Computed values

| crystal | symmetry | functional | formation energy [eV/atom] |
|---|---|---|---|
| monoclinic BiV3O9 | No. 4 | r²SCAN | -2.28 |
| tetragonal Ti7Pd11In2 | No. 139 | r²SCAN | -0.60 |
| FeVSi2O6 | Pbcn | r²SCAN+U | -2.62 |
| PaCo5 | F-43m | r²SCAN | 0.00 |